r2SCAN predicts that scheelite-type terbium orthovanadate has a density of 6.37 g/cm³ and an energy above competing phases of 22 meV/atom.
PBEsol predicts that CaGe (space group #63) has a density of 3.90 g/cm³, an energy above competing phases of -50 meV/atom and a states at Fermi level of 0.45 per eV per atom.
r2SCAN predicts that Pb6GeO8 (space group #186) has a density of 7.59 g/cm³, an energy above competing phases of 3 meV/atom and a cohesive energy of 4.28 eV/atom.
r2SCAN predicts that Ti3Pr2O8I2 (space group #60) has a density of 5.21 g/cm³ and an energy above competing phases of 85 meV/atom.
LDA gives GaTiSi (space group #63) a density of 5.64 g/cm³, an energy above competing phases of 23 meV/atom and a states at Fermi level of 0.52 per eV per atom.
r2SCAN gives SnLa2As (space group #63) a density of 6.26 g/cm³, an energy above competing phases of 19 meV/atom, a cohesive energy of 4.86 eV/atom and a states at Fermi level of 0.52 per eV per atom.
r2SCAN predicts that Sc5Ga2O2 (space group Imma) has a density of 4.14 g/cm³, an energy above competing phases of 71 meV/atom, a cohesive energy of 5.23 eV/atom and a states at Fermi level of 0.50 per eV per atom.
r2SCAN gives Sn2Rh2Sr3 (space group #57) a density of 6.17 g/cm³, an energy above competing phases of -22 meV/atom, a cohesive energy of 3.94 eV/atom and a states at Fermi level of 0.43 per eV per atom.
r²SCAN+rVV10 predicts that BeSiAsP (space group #9) has a density of 3.36 g/cm³, an energy above competing phases of 3 meV/atom and a cohesive energy of 4.20 eV/atom.
r²SCAN+rVV10 gives InCdAgS3 (space group #21) a density of 4.88 g/cm³, an energy above competing phases of 12 meV/atom and a cohesive energy of 3.35 eV/atom.
r2SCAN gives Bi2Ag2La (space group #63) a density of 9.73 g/cm³, an energy above competing phases of 30 meV/atom, a cohesive energy of 3.36 eV/atom and a states at Fermi level of 0.27 per eV per atom.
r²SCAN+D4 predicts that TiNb2Te6 (space group C2/m) has a density of 6.66 g/cm³, an energy above competing phases of 22 meV/atom and a states at Fermi level of 0.46 per eV per atom.